r²SCAN+rVV10 with HSE06 band edges run on monolayer α-In2Se3 (tetrahedral In down) on HfTe2 (remark: this method failed a lab check: a barrier's change between two contacts, against spectra) finished: Schottky barrier height for electrons = 0.915 eV, Schottky barrier height for holes = 0.623 eV
r²SCAN+rVV10 run on tetragonal BaNb4O6(001)/cubic RuTe2(100) junction (remark: this method failed a lab check: work of separation) finished: work per unit area to separate the interface into two free surfaces = 0.86 J/m²